Computed values

We ran r2SCAN+D3(BJ) on the (001) surface of SrGeSe3 (C2/m) (18.8 Å film) and found that its E_vac − E_CBM is 3.4 eV.
We ran PBEsol+D3(BJ) on a 2D sheet of In2Ga6Se7S (remark: doubtful) and found that its E_vac − E_CBM is 3.9 eV.